DFT results

ZrVAl (Imma), (001) surface plane, a half-occupied layer of V termination above Zr | r2SCAN | isotropic part of the surface stress tensor (positive for tension): 1.0 N/m
arsenopyrite-type RhSb$_2$, (100) surface plane, Sb termination above Rh | r2SCAN | isotropic part of the surface stress tensor (positive for tension): 0.3 N/m
cubic perovskite SrSnO$_3$, (210) surface plane, a half-occupied layer of SrO termination above SnO$_2$ | r2SCAN | isotropic part of the surface stress tensor (positive for tension): 1.5 N/m
Ca$_9$Bi$_3$N$_2$ (P$\bar{3}$m1), (10$\bar{1}$0) surface plane, a half-occupied layer of CaBi termination above 2 Ca | r2SCAN+rVV10 | isotropic part of the surface stress tensor (positive for tension): 0.5 N/m
Ca$_3$Pd$_7$Si$_4$ (C2/m), (112) surface plane, PdSi$_2$ termination above Pd | r2SCAN | isotropic part of the surface stress tensor (positive for tension): 1.2 N/m
TmTl (Pm$\bar{3}$m), (111) surface plane, a half-occupied layer of Tl termination above Tm | r2SCAN | isotropic part of the surface stress tensor (positive for tension): 1.4 N/m
La$_3$TiSb$_5$ (P6$_3$/mcm), (0001) surface plane, a half-occupied layer of TiSb$_2$ termination above La$_3$Sb$_3$ | r2SCAN+rVV10 | isotropic part of the surface stress tensor (positive for tension): 0.1 N/m
Ag$_2$CuSbS$_4$ (I$\bar{4}$2m), (110) surface plane, a half-occupied layer of Ag$_2$S$_2$ termination above CuSbS$_2$ | r2SCAN | isotropic part of the surface stress tensor (positive for tension): 0.3 N/m